1. Sr2SnF6 (No. 129): PET-MAD corrected by r²SCAN+rVV10, by classical dynamics (remark: the mean slope of a curved Arrhenius plot) Arrhenius activation energy of fluorine diffusivity in the pristine bulk crystal from MD simulations using a DFT-corrected machine-learning potential 0.32 eV